{"formula": "SnTeSe", "sg": "#156", "case": "3/3 superlattice", "xc": "rev-vdW-DF2", "remark": "doubtful", "lattice parameter c [angstrom]": 18.34}